{"compound": "Cs2AuNbS4", "space_group": "P2_1/m, #11", "method": "HSE06", "theoretical smallest valence-to-conduction band separation at the same k-point [eV]": 2.72}